r²SCAN+rVV10 gives PbCm₂Br₂ (space group P3̄m1) a m_h* (ab plane) of 0.73 m0 and a c-axis hole mass m_h,c of 17 m0.
r²SCAN+rVV10 gives Sr2Pd3Bi2 (space group C2/m) a shear modulus of 19.9 GPa, a tensile modulus of 54.3 GPa, a Poisson's ratio ν of 0.36, a crystal density of 8.85 g/cm^3, a bulk modulus B of 66.5 GPa and a universal anisotropy index (5G_V/G_R + K_V/K_R − 6) of 0.78.
DFT (r2SCAN) predicts that LaPd₄In₆ (space group I4̄2m) has an unscreened free-carrier plasma energy ħω_p of 2.91 eV, a smallest principal Drude plasma energy ħω_p of 2.54 eV, a lowest plasmon energy ħω_pl of 11.42 eV, a plasmonic FOM (−Re ε/Im ε) at 633 nm of 0.11, a solar absorptance α_s (opaque) of 42 % and a visible light transmittance of a 10 nm film of 21 %.
DFT (r2SCAN) gives K₂PdH₂F₈ (space group P2₁/c) an average Bader charge of K of 0.92 e, an average Bader charge of Pd of 1.89 e, an average Bader charge of H of 0.75 e and an average Bader charge of F of -0.65 e.